| crystal | space group | system | theory | remark | result |
|---|---|---|---|---|---|
| bare W(110) | - | reaction [CHO2]* + HfCl4 → Cl* + [CHO2]HfCl3* at a full inhibitor layer of HCOOH (bound by HCOOH → CHO2* + ½ H2; 7.4 per nm²), 1.48 nm² cell, gas at 10 Pa | transition-state theory on r2SCAN+rVV10 | not checked against measurements; from a constrained structure, not a true saddle; the product can fall back, so it assumes a further step that takes 1 s; with estimated vibrations | log10 of the net rate per site in s⁻¹, ignoring competing reactions (150 °C) -22.6; log10 of the net rate per site in s⁻¹, ignoring competing reactions (250 °C) -18.2; log10 of the net rate per site in s⁻¹, ignoring competing reactions (350 °C) -16.7 |
| ScF3 (bulk) | Pm-3m | etch reaction ScF3(s) + PMe3(g) → ScF3(PMe3)(g) | ωB97M-V//r2SCAN+rVV10 | only r2SCAN+rVV10 has a lab check's verdict | overall reaction energy per atom removed 2.49 eV |
| Si on Al's site in a stack of amorphous Al2O3 between TiN(001) electrodes with 5.2 more O per nm² | - | 2.2 Å from the electrode's outer plane at interface 1, at a site bonded to 1 N + 5 O, 8.6×10¹³ per cm² | hybrid DFT (HSE06) | one site in one model; a hybrid's energy for a metal is a doubtful reference; not checked against measurements | formation energy at the electrode's Fermi level (against Si and fcc Al) 1.48 eV |
| reaction AlCpCl2* → AlCpCl* + Cl* on Al/Ir-terminated IrAl(110) | - | - | r2SCAN+rVV10//rev-vdW-DF2 | the same calculation in rev-vdW-DF2 missed its lab check; the saddle has no imaginary mode on a rigid slab | activation barrier from the adsorbed reactant 0.31 eV; energy of the transition state relative to the gas-phase reactant -3.25 eV |
| lithium platinum boride LiPt3B | No. 189 | r2SCAN structure | r2SCAN+SOC + Boltzmann transport with a constant relaxation time | the same calculation in r2SCAN missed its lab check on Hall coefficients for a constant mean free path; so anisotropic that a polycrystal's value can lie far from the mean | ordinary weak-field Hall coefficient at 295 K (negative if electron-like) (field along a) 1.52 ×10⁻¹⁰ m³/C; ordinary weak-field Hall coefficient at 295 K (negative if electron-like) (field along c) -3.59 ×10⁻¹⁰ m³/C; ordinary weak-field Hall coefficient at 295 K (negative if electron-like) (averaged over directions) -0.182 ×10⁻¹⁰ m³/C |
| Mn at the Σ11 (113)[1-10] symmetric tilt grain boundary in fcc Cu | - | substituting for Cu, 4.72 solute atoms per nm² | PBEsol + Landauer transport | the same calculation in r2SCAN missed its lab check on pure metals' clean boundaries; what a magnetic solute adds depends strongly on the functional; may not be converged | specific resistance of one spin channel alone (spin up) 0.181 fΩ m²; specific resistance of one spin channel alone (spin down) 1.04 fΩ m² |
| pre-reactive complex of the abstraction MoO2F2 + H → MoO2F + HF in the gas phase | - | doublet | ωB97X-D3(BJ) | - | Mo-F distance (bond that the reaction breaks) 1.84 Å; Mo-F Mayer bond order (bond that the reaction breaks) 0.82; H-F distance (bond that the reaction forms) 3.38 Å; H-F Mayer bond order (bond that the reaction forms) 0.00 |
| FeSi-type RuSi | P213 | interstitial As, in the growth that favours it most, with chemical potentials relative to the elements of -0.25 eV for As | r2SCAN with HSE06 band edges | an unsure finite-size correction; not converged with the cell's size; a lower state may be missing; the guest may have taken a host atom's site; not checked against measurements | formation energy with Fermi level at valence band top (charge +1) 6.50 eV; formation energy with Fermi level in mid gap 6.87 eV |
| interstitial H in a W(110)/m-HfO2(010)/W(110) stack | - | 3.8 Å inside the electrode from interface 1, 9.4×10¹³ per cm² | DFT (r2SCAN) | one site in one model; not checked against measurements | formation energy at the electrode's Fermi level (against H2 molecules) 0.79 eV |
| Si2H6* dissociation to SiH3SiH2* + H* on O/Ru(0001) with 5.9 O atoms/nm² | - | 1.02 nm² cell | harmonic transition-state theory on r2SCAN+rVV10//rev-vdW-DF2 | the same calculation in rev-vdW-DF2 missed its lab check on clean surfaces' barriers | log10 of the reaction probability per collision from the gas (300 °C, if the layer doesn't block it) 0.0 |
| reaction CuCl* → Cu* + Cl* on Al-terminated θ-CuAl2(001) precovered with 4.1 CH3 per nm² | - | 1.46 nm² cell | r2SCAN+rVV10//rev-vdW-DF2 | the same calculation in rev-vdW-DF2 missed its lab check on clean surfaces' barriers; the surface itself rearranges; an adsorbed state may be short-lived; it may split as it lands; no saddle, as the path falls straight to the products | energy of the proposed path's top above the adsorbed reactant 0.14 eV |
| yttrium platinum silicide YPt2Si2 | No. 129 | r2SCAN structure | LAK | - | product ρλ of resistivity and mean free path (constant mean free path, along a) 10.2 ×10⁻¹⁶ Ω m²; product ρλ of resistivity and mean free path (constant mean free path, along c) 19.6 ×10⁻¹⁶ Ω m²; product ρλ of resistivity and mean free path (constant mean free path, from the conductivity's mean over directions) 12.2 ×10⁻¹⁶ Ω m² |
| RuAl(110) (clean surface) | - | surface Al atom (bonded to 6 Ru and 4 Al, and to N of the adsorbate; level with the adsorbate-free surface's top heavy atom) beside intact adsorbed pyrrole, coverage 1.00 per nm² | PBEsol ΔSCF on r2SCAN+rVV10 geometries | its lab check passed, but had no case like this; its calibration, in a metal, may not carry over | core-level Al 2p3/2 binding energy (from the Fermi level, calibrated to one measured line) 72.28 eV |
| CCN* dissociation to C2* + N* on the Al3Sc(111) surface exposing both Al and Sc | - | - | harmonic transition-state theory on rev-vdW-DF2 | this method missed its lab check on barriers; the surface itself rearranges | log10 of the forward rate constant in s⁻¹ (200 °C) 3.6; log10 of the forward rate constant in s⁻¹ (300 °C) 5.2; log10 of the forward rate constant in s⁻¹ (400 °C) 6.4; log10 of the backward rate constant in s⁻¹ (300 °C, per site at unit coverages) 1.4 |
| Ba-Cu compound BaCu | No. 194 | r2SCAN structure | r2SCAN+SOC + Boltzmann transport with a constant mean free path | the same calculation in r2SCAN missed its lab check; without dispersion, so weakly bound layers or chains may lie too far apart | apparent carrier density from the size of the mean Hall coefficient at 295 K 1.09 ×10²² cm⁻³; Hall mobility at 295 K per nm of mean free path 1.75 cm²/(V s) |
| amorphous In-Ga-Zn oxide (In:Ga:Zn = 5:1:6) | - | metal with a share of the trapped electrons at an O vacancy (charge 0) | LAK ΔSCF on r2SCAN geometries | not checked against measurements; a learned potential made the glass; some sites may ionize in a larger cell; some sites include a lasting rearrangement of the glass | core-level Ga 2p binding-energy shift (relative to its element's mean in the defect-free film, mean over 6 sites where that is Ga) -0.56 eV; core-level Ga 2p binding-energy shift (relative to its element's mean in the defect-free film, lowest of 6 sites where that is Ga) -0.97 eV; core-level Ga 2p binding-energy shift (relative to its element's mean in the defect-free film, highest of 6 sites where that is Ga) -0.31 eV; scatter (1σ) of the core-level Ga 2p binding-energy shift (over 6 sites where that is Ga) 0.23 eV; core-level In 3d binding-energy shift (relative to its element's mean in the defect-free film, mean over 15 sites where that is In) -0.32 eV; core-level In 3d binding-energy shift (relative to its element's mean in the defect-free film, lowest of 15 sites where that is In) -0.78 eV |